{"compound": "Se_Si in the film at the a-Ti₀.₅₀Si₀.₅₀/Si interface (sample 18, site 10, neighbors: 4 Ti, 2 Si)", "method": "PET-MAD (a learned potential, unrelaxed)", "energy of segregation from the bulk [eV]": -2.18}